Simulation summary

r2SCAN meta-GGA run on Li2MoO4 [No. 121] finished: electronic dielectric constant = 2.82, lowest zone-centre optical mode frequency = 181 cm^-1, highest optical phonon frequency for q → 0 including the nonanalytic term = 928 cm^-1
r2SCAN meta-GGA run on LaOBr [P4/nmm] finished: electronic dielectric constant = 4.30, lowest optical phonon frequency = 90 cm^-1, phonon ω_max = 528 cm^-1
r2SCAN meta-GGA run on NaBaLaCl6 [No. 143] finished: electronic dielectric constant = 3.21, lowest optical phonon frequency = 68 cm^-1, highest optical phonon frequency for q → 0 including the nonanalytic term = 238 cm^-1, ν(Na) for oscillation in unison with its own images = 121 cm^-1
r2SCAN meta-GGA run on Na3SCl [No. 186] finished: electronic dielectric constant = 2.63
r2SCAN meta-GGA run on Ba2HfZrO6 [P4/mmm] finished: electronic dielectric constant = 4.41, lowest zone-centre optical mode frequency = 85 cm^-1, highest optical phonon frequency for q → 0 including the nonanalytic term = 727 cm^-1, mean polar phonon frequency = 139 cm^-1
r2SCAN meta-GGA run on NaAl(CN2)2 [No. 12] finished: electronic dielectric constant = 3.16
r2SCAN meta-GGA run on BaLa2ZnO5 [No. 140] finished: electronic dielectric constant = 4.46, lowest optical phonon frequency = 66 cm^-1, phonon ω_max = 626 cm^-1
r2SCAN meta-GGA run on Li2Ge2O5 [No. 37] finished: electronic dielectric constant = 2.74, lowest zone-centre optical mode frequency = 92 cm^-1, highest optical phonon frequency for q → 0 including the nonanalytic term = 1031 cm^-1, mean polar phonon frequency = 265 cm^-1
r2SCAN meta-GGA run on rhombohedral AgBiSe2 [No. 166] finished: electronic dielectric constant = 18.67, lowest zone-centre optical mode frequency = 62 cm^-1, highest optical phonon frequency for q → 0 including the nonanalytic term = 160 cm^-1, mean polar phonon frequency = 65 cm^-1
r2SCAN meta-GGA run on KB2F7 [C2] finished: electronic dielectric constant = 1.70, lowest zone-centre optical mode frequency = 49 cm^-1, highest optical phonon frequency for q → 0 including the nonanalytic term = 1303 cm^-1
r2SCAN meta-GGA run on Cu2As3P [No. 2] finished: electronic dielectric constant = 17.79, lowest zone-centre optical mode frequency = 79 cm^-1, highest optical phonon frequency for q → 0 including the nonanalytic term = 448 cm^-1
r2SCAN meta-GGA run on Ba2YTaO6 [I4/m] finished: electronic dielectric constant = 4.26, lowest zone-centre optical mode frequency = 16 cm^-1, highest optical phonon frequency for q → 0 including the nonanalytic term = 815 cm^-1, mean polar phonon frequency = 135 cm^-1